Simulation summary

V_O defect in the interface region of a-Al₂O₃ on a-InGaZn₄O₇, 2.1 Å into the amorphous Al2O3 from interface 2, total charge +1, reaction: H in the O vacancy → the vacancy + H on a nearby anion; r2SCAN + harmonic transition-state theory (remark: one path at one site in one model; only H's modes are counted; no tunnelling; not checked against measurements); kinetic isotope effect on the reverse rate, hydrogen over deuterium (at 125 °C): 4.9; kinetic isotope effect on the reverse rate, hydrogen over deuterium (at 400 °C): 2.7
V_O defect in the interface region of a-Al₂O₃ on a-In₃GaZn₂O₈, 2.6 Å into the amorphous In3GaZn2O8 from interface 1, total charge 0, reaction: the O vacancy + H2 → 2 H on its cations; r2SCAN + harmonic transition-state theory (remark: one path at one site in one model; only H's modes are counted, with one too many at the saddle; no tunnelling; not checked against measurements); kinetic isotope effect on the reverse rate, hydrogen over deuterium (at 125 °C): 1.4; kinetic isotope effect on the reverse rate, hydrogen over deuterium (at 400 °C): 1.2
Ge dangling bond, two Ge and one Si backbonds, near the SiO₂/Si₀.₂₅Ge₀.₇₅(001) interface with relaxed Si₀.₂₅Ge₀.₇₅, 0.5 Å into the Si0.25Ge0.75 from interface 2, total charge 0, reaction: Ge• + H2 → Ge-H + H; r2SCAN + harmonic transition-state theory (remark: one path at one site in one model; the released atom ends up bonded, not free; only H's modes are counted, with one too many at the saddle; no tunnelling; the same calculation in HSE06 missed its lab check); kinetic isotope effect on the reverse rate, hydrogen over deuterium (at 125 °C): 2.0; kinetic isotope effect on the reverse rate, hydrogen over deuterium (at 400 °C): 1.4
an N dangling bond (backed by two Si) near the interface of nitrided SiO2 on Si0.75Ge0.25(110) strained to Si, 0.3 Å into the amorphous SiO2 from interface 2, total charge 0, reaction: N• + H2 → N-H + H; r2SCAN + harmonic transition-state theory (remark: one path at one site in one model; the released atom ends up bonded, not free; only H's modes are counted; no tunnelling; not checked against measurements); kinetic isotope effect on the reverse rate, hydrogen over deuterium (at 125 °C): 7.0; kinetic isotope effect on the reverse rate, hydrogen over deuterium (at 400 °C): 3.1